orthorhombic Sc3CO2 [Immm]
functional: r2SCAN
worst-axis resistivity scaling figure of merit ρ_0 × λ: 16.9 ×10⁻¹⁶ Ω m²

Li2Ni(CO3)2·4H2O [P21/c]
functional: r2SCAN+U+rVV10
E above hull: 33 meV atom⁻¹
theoretical density: 2.39 g cm⁻³

monoclinic InNiLa4 [P21/m]
functional: r2SCAN
elastic constant C44: 5.0 GPa
elastic constant C55: 13.3 GPa
elastic constant C66: 11.4 GPa
elastic constant C15: -3.3 GPa
elastic constant C25: -3.0 GPa
elastic constant C35: -1.7 GPa

cubic Cr4MoHf [F-43m]
functional: r2SCAN
avg. Bader vol. (Hf): 13.1 Å³
avg. Bader vol. (Mo): 17.5 Å³
avg. Bader vol. (Cr): 13.0 Å³

BaMg2InGe [I4mm]
functional: r2SCAN
enthalpy of formation: -0.49 eV per atom

monoclinic Cu12Y3CaBa8O24 [C2/m]
functional: r2SCAN+U
average volume per atom: 14.8 Å^3/atom

rhombohedral AgAsSe2 [R-3m]
functional: r2SCAN shifted to the HSE06 gap
calculated excess of the optical onset over the energy gap: 0.85 eV
direct optical absorption onset E_onset at 10 μm⁻¹: 1.44 eV
absorption coefficient at 589 nm from direct transitions: 72 per μm
ideal solar cell efficiency η (thickness L = 0.5 μm, direct absorption): 4.3 %

orthorhombic Ga5Ir6Ni [Immm]
functional: r2SCAN
shear modulus: 90.6 GPa
E-modulus: 242 GPa
ν: 0.34
theoretical density: 15.9 g cm⁻³
bulk modulus of elasticity: 250 GPa
Ranganathan–Ostoja-Starzewski anisotropy index: 0.23

cubic PtRhP [F-43m]
functional: r2SCAN
ε_2^inter(3 eV): 9.6
ε_2^inter(5 eV): 12

hexagonal ZrMgSe2 [P63/mmc]
functional: r2SCAN
average volume per atom: 20.3 Å^3/atom

monoclinic Fe4P3 [C2/m]
functional: r2SCAN
nearest-neighbour Fe–P distance: 2.17 Å

monoclinic RuCo2Y2 [C2/c], 99Ru Mössbauer spectrum
functional: r2SCAN
δ_IS (Ru, rel. to Ru metal): 0.08 mm/s
Ru quadrupole coupling constant: -0.26 mm/s
Ru-site V_zz: -3.31 ×10²¹ V/m²
electric field gradient asymmetry η at the ruthenium nucleus: 0.57